Calculated properties

Formula & Space group & Theory & Density-of-states mass of the electrons [mₑ] & Electrons' least distance to the next band, among the states near their edge [eV] & Electron mass in the lightest direction [mₑ] & Electron mass in the heaviest direction [mₑ] & Electrons' distance to the next band at their edge [eV] & Density-of-states mass of the holes [mₑ] \\
\hline
BiSBr & P3m1, #156 & r2SCAN+D4 & 0.76 & 1.12 & 0.39 & 3.34 & 1.19 & 6.05 \\